Sn2FeSbO8 (Immm) by Boltzmann equation in the hybrid HSE06 (remark: without scattering by spins) → ratio of the best direction's lattice thermal conductivity to the worst's at 300 K by the Boltzmann equation in HSE06 1.22, lattice thermal conductivity in its worst direction at 300 K by the Boltzmann equation in HSE06 25.96 W/(m K), mean lattice thermal conductivity in HSE06 at 300 K 28.1 W/(m K)
InNaGeSe4 (I-4), (1 0 1) facet by r2SCAN+rVV10 (remark: perhaps lowered by a distortion) → surface energy 0.59 J/m²
AuAg2CuLi8Sb4 (I-42m), (1 0 2) facet by r²SCAN → surface energy 0.52 J/m²
ZrScSe2 (P-6m2) by PBEsol → bulk modulus 108 GPa